Q: What does r2SCAN with HSE06 band edges give for Ge on Ca's site in Ca2Ge7O16 in P-4b2 (in the growth that favours it most) (remark: further charges may be stable)?
A: The formation energy with Fermi level in mid gap is 1.57 eV.

Q: What does r2SCAN with HSE06 band edges give for a vacancy on the Al sublattice in defect chalcopyrite zinc aluminum selenide (2b site (0, 0, 0.5), under growth conditions most favorable to the defect)?
A: The formation energy with Fermi level in mid gap is 2.10 eV.

Q: What does r2SCAN with HSE06 band edges give for a Sm dopant on a Cu site in Cu<sub>2</sub>GaBS<sub>4</sub> in I-4, #82 (growth environment most conducive to this defect, lattice site 2c (0, 0.5, 0.25)) (remark: further charges may be stable)?
A: The formation energy with Fermi level in mid gap is 4.62 eV.

Task: estimate the r2SCAN with HSE06 band edges result for N on O's site in Ba3Nb2O2(PO4)4 in P-1 (site 2i at 0.05 0.19 0.22, in the growth that favours it most).
Answer: formation energy with Fermi level in mid gap 2.16 eV

Q: What does r2SCAN+rVV10 with HSE06 band edges give for H at an interstitial site in RhGeTe<sub>3</sub> in R-3, #148 (in the growth limit that most favours this defect)?
A: The formation energy with Fermi level in mid gap is 1.65 eV.

Q: What does r2SCAN+rVV10 with HSE06 band edges give for a F dopant on a Te site in Ag<sub>2</sub>InGaTe<sub>4</sub> in I-4, #82 (in the growth limit that most favours this defect)?
A: The formation energy with Fermi level in mid gap is 1.81 eV.

Task: estimate the r2SCAN+rVV10 with HSE06 band edges result for an As dopant on a Sb site in Ca<sub>2</sub>AuSb in Fm-3m, #225 (in the growth limit that most favours this defect).
Answer: formation energy with Fermi level in mid gap -0.01 eV

Q: What does r2SCAN with HSE06 band edges give for an Al dopant on a Zn site in MgZn<sub>2</sub>(AsO<sub>4</sub>)<sub>2</sub> in P2<sub>1</sub>/c, #14 (in the growth limit that most favours this defect)?
A: The formation energy with Fermi level in mid gap is 0.00 eV.